Task: estimate the PBEsol result for In substituting for Tl in PdTl2F6 (Fm-3m) (1 in 8).
Answer: length of lattice vector a 8.524 Å, average nearest-neighbor distance at the 12-coordinate dopant site 3.014 Å and per-atom volume change ΔV/V_0 -0.212 %

Task: estimate the HSE06 result for a (10-11) film of Pt2Sn5 (about 8 Å thick, with Ge for the outermost Sn).
Answer: calculated band-gap energy 0.00 eV

Task: estimate the N12 result for Rh2Ru4NbTa (#25).
Answer: density of states within about 0.4 eV of the Fermi energy 0.990 states/eV per atom

Q: What does r2SCAN give for Al3Ga2PAs4 (#44)?
A: The length of lattice vector a is 3.986 Å, the unit-cell parameter b is 3.986 Å and the c-axis length is 28.12 Å.